alpha-cristobalite SiO2 (101) surface carrying 4.9 × 10¹⁴ single silanols/cm², band of the O-H stretch of OH bonded to Hf (the 3rd highest in wavenumber of 3 such; one mode per cell) at the reacting site before the step Hf-O-H* + SiMe3(NMe2) → Hf-O-SiMe3* + HNMe2 (earlier: HfCl4 binds at O-H and loses Cl as HCl, then H2O replaces the grafted group's Cl with OH, releasing HCl (three times)), supercell cross-section 1.6 nm²; rev-vdW-DF2 (remark: such values missed their lab check in r2SCAN+rVV10); harmonic normal-mode frequency: 3683 cm-1
β-Si3N4(0001) with surface densities of 6.0 nm⁻² for NH2 and 6.0 nm⁻² for NH, band of the rock of CH2 bonded to C and N (mixed with the rock of CH3 bonded to C; rock of CH3 bonded to N; the higher in wavenumber of 2 such; one mode per cell) at the reacting site before the step N-Hf(NH2)(NEtMe)2* + NH3 → N-Hf(NH2)2(NEtMe)* + HNEtMe (earlier: Hf(NEtMe)4 binds at N-H and loses NEtMe as HNEtMe, then NH3 replaces the grafted group's NEtMe with NH2, releasing HNEtMe), supercell cross-section 1.5 nm²; rev-vdW-DF2 (remark: such values missed their lab check in r2SCAN+rVV10); harmonic normal-mode frequency: 1131 cm-1